Mo3W (R-3m, rhombohedral), (0001) surface plane, 3.7 Å thin film / PET-OMat-S (machine-learned potential) / surface energy γ 3.0 J m-2
Heusler ZnCo2Ge, (110) surface plane, 8.0 Å thin film / PBEsol / work function Φ 5.0 eV
Sn2CuNi3 (P-6m2, hexagonal) / r²SCAN / theoretical VBM–CBM gap 0.0 eV
ZnMg3O4 (I4/mmm, tetragonal), (100) surface plane, 10.7 Å thin film / LDA (remark: doubtful: it includes the strain energy of another functional's geometry) / surface energy γ 1.4 J m-2